When OC(O)CHCO adsorbed on the Rh (100) facet is calculated with RPBE//rev-vdW-DF2 (remark: the same calculation in rev-vdW-DF2 missed its lab check), the formation energy relative to H2O(g), CH4(g) and H2(g) is 5.61 eV.
When SiH3SiH2SiH2* on Ni/Si-terminated NiSi(111) precovered with 7.8 Ni*/nm² (1.16 nm² cell) is calculated with optB88-vdW//rev-vdW-DF2 (remark: the same calculation in rev-vdW-DF2 missed its lab check on clean surfaces; an adsorbate has partly split; an adsorbed state may be short-lived), the energy of formation from SiH4(g) and H2(g) is -3.57 eV and the adsorption energy relative to that on the clean surface (positive = destabilized) is -2.57 eV.
When H adatom on Ir(111) precovered with 2.9 I atoms per nm² (1.03 nm² cell) is calculated with rev-vdW-DF2 (remark: this method missed its lab check on clean surfaces), the formation energy relative to H2(g) is -0.46 eV and the adsorption energy relative to that on the clean surface (positive = destabilized) is 0.04 eV.
When interstitial H near the Si4O5N2/Si(001) interface (0.0 Å into the amorphous Si4O5N2 from interface 1, bonded to 1 Si at charge +1, bonded to 1 Si at charge -1, Fermi level at the VBM of Si, against H2 molecules) is calculated with r²SCAN (remark: one site in one model; includes a wider rearrangement of the stack; not checked against measurements), the defect formation energy in charge state +1 is 0.13 eV.